DFT results

HSEsol gives 1T-HfS2 [P-3m1] a calculated energy band gap of 1.54 eV. When HfS2 (P-3m1) is measured, the band gap is 1.9 eV. rev-vdW-DF2 predicts that the neutral Ti vacancy (VTi) in YTiGe [P4/nmm] (24-atom cell, from the pure elements) (remark: doubtful: it includes the strain energy of another functional's geometry) has a defect formation enthalpy ΔH$_{f}$ of 2.31 eV. DFT (PBEsol) gives neutral F in an interstitial position (F$_{\mathrm{i}}$) in MgCdZnO$_{3}$ [P2$_{1}$/m] (24-atom cell) (remark: doubtful: the cell, or its vacuum, may be too small for this result) a calculated widest band gap in the vicinity of the Fermi level of 0.337 eV and a calculated gap between the highest occupied and lowest unoccupied levels of 0.000 eV. DFT (r2SCAN) predicts that the (11$\bar{2}$0) facet of Cd$_{2}$Zn$_{3}$S$_{4}$Se [R3m] (4.0 Å film) (remark: doubtful: it includes the strain energy of another functional's geometry) has a surface energy γ of 0.36 J/m². DFT (PBE) predicts that the (10-11) surface of Ni3S2 [R32] (8.1 Å film) has an average distance from each atom to its closest neighbor of 2.223 Å, an extent of the slab's atomic coordinates along the surface normal of 6.165 Å and a shortest interatomic contact of 2.198 Å. DFT (r2SCAN) gives Nb substituting for Zr in ZrVN2 [P-3m1] (under -4.5% of biaxial strain in the (0001) plane (on the ordered crystal's own axes), 1 in 9) a ΔE$_{sub}$ of -0.07 eV. r2SCAN+SOC gives Sr$_{4}$In$_{2}$PN [Amm2] a calculated energy band gap of 0.00 eV. DFT (PBEsol) predicts that HfTi$_{2}$N$_{3}$ [I4/mmm] has a V/N of 10.1 A^3/atom. PET-OMat-S+D3(BJ) (machine-learned potential) predicts that the (001) surface of β-TaNO [P21/c] (7.6 Å film) has a surface energy γ of 2.16 J/m². PBE+D3(BJ) gives the (0 1 0) facet of SnGeSiN$_{4}$ [P2$_{1}$/m] (6.3 Å film) an electron affinity (EA) of 5.15 eV. PBE+U gives the (1 0 0) facet of MgCoO$_{2}$ [Pmn2$_{1}$] (9.8 Å film) (remark: not the ground state; doubtful: it includes the strain energy of another functional's geometry) a surface energy γ of 1.37 J/m². DFT (PBE) gives Ag$_{2}$AlGaTe$_{4}$ [I$\bar{4}$] a crystallographic density D$_{x}$ of 5.417 g/cc, an average distance from each atom to its closest neighbor of 2.700 Å, an a-axis length of 6.408 Å, a unit-cell edge length c of 12.29 Å, an average bond length from Al to its 4 closest atoms of 2.662 Å and an average bond length from Ga to its 4 closest atoms of 2.681 Å. r2SCAN+rVV10 predicts that ZrTa$_{2}$C$_{3}$ [P$\bar{3}$m1] has a density of states within about 0.4 eV of the Fermi energy of 0.277 states/eV per atom. DFT (PBEsol) gives the (1 1 0) facet of gamma TiAl (7.9 Å film) a work function φ of 4.13 eV. DFT (PBE) predicts that the (11$\bar{2}$0) facet of Ta$_{2}$W$_{2}$CN$_{3}$ [P3m1] (7.3 Å film) has a density of states within about 0.2 eV of the Fermi energy of 0.438 states/eV per atom. DFT (PBE) gives Fe$_{2}$P [P$\bar{6}$2m] an E$_{form}$ of -0.47 eV/atom. When it is measured, the formation enthalpy is -39 kcal/mol (298 K).